trigonal CaZrCl₆ [P-31c]; r2SCAN+rVV10 shifted to the HSE06 gap; long-wavelength index of refraction: 1.86; high-frequency relative permittivity: 3.44; index of refraction at 589 nm: 1.90; long-wavelength birefringence: 0.005; birefringence (λ = 589 nm): 0.006; Abbe number (ν_d): 25
hexagonal Zr₆CoAs₂ [P-62m]; r²SCAN; average volume of zirconium atoms by Bader partitioning: 17.2 Å3; average volume of cobalt atoms by Bader partitioning: 20.9 Å3; average volume of arsenic atoms by Bader partitioning: 25.0 Å3